r2SCAN predicts that the (100) surface of AlCr4Se8 [F-43m] (ending in 2 Se over Cr2Se2) has an E_vac − EF of 5.56 eV.